Simulation summary

At the r²SCAN+rVV10 level, a free-standing (011) film of 8 cation layers cut from polar orthorhombic (Pca21) HfO2 (polar axis c, with 4 H2O taken up on each face per 37 Å² cell) (remark: not checked against measurements; some molecules are loosely bound and turn easily; sensitive to the arrangement of H; the k-mesh can miss a band edge) shows an electron affinity (EA) based on the bulk conduction band edge, on the face with positive polarisation charge of 0.56 eV and an electron affinity of the P− face measured from the bulk E_C of 1.88 eV.